optB86b-vdW on r2SCAN geometries gives solute Li atoms in hafnium monocarbide (space group Fm-3m, No. 225) (rich limits set by the pure elements or spontaneous vacancies, ignoring other compounds) (remark: the same calculation in r2SCAN missed its lab check) an equilibrium activation energy for diffusion by the Hf vacancy mechanism, relative to its most stable site (Hf-rich limit) of 12.49 eV and an equilibrium Ea for Hf-vacancy-assisted diffusion from the ground-state site, C-rich of 9.66 eV.